First-principles data

- AlCu2 [I4_1/amd, No. 141]: HSE06 calculated band gap E_g 0.00 eV
- Cd4S3Se [Pmn21], (010) surface, 14.4 Å film: HISS calculated band gap E_g 2.54 eV